{"compound": "cubic titanium(IV) sulfide", "system": "substitutional rhodium impurity at the titanium site, site fraction 1/16", "method": "MACE-MPA-0+D3(BJ) (machine-learned potential)", "ΔE_sub [eV]": 3.0}
{"compound": "NbMo3", "space_group": "#225", "method": "r2SCAN+D3(BJ)-ATM", "density of electronic states g(E) within roughly 0.2 eV on either side of the Fermi level [states/eV per atom]": 0.505, "Fermi-surface average of vF [10⁵ m/s]": 7.105}